Simulation summary

Co3Pd2 in P4/mmm (cell parameters taken from Co3Ni2) was studied in DFT (r2SCAN), where its electronic DOS in a window of about ±0.2 eV centered on the Fermi energy equals 0.680 states/eV per atom, its spin polarization P close to the Fermi level equals -63.02 %, its modulus of rigidity (Hill average) equals 149.6 GPa, its isotropic Young's modulus in the Voigt–Reuss–Hill (VRH) scheme equals 400.8 GPa, its elastic stiffness coefficient c11 equals 782.8 GPa and its elastic stiffness coefficient c12 equals 187.6 GPa. Within MACE-MPA-0 (machine-learned potential), Co7Ni5 in Pmm2 is found to have an average volume per atom of 10.9 Å^3/atom. Within LAK, KBa2BiO5 in Immm is found to have an E_f of -2.07 eV per atom. CuNi4Sn in C2/m was studied in DFT (PBEsol), where its average volume per atom equals 11.9 Å^3/atom.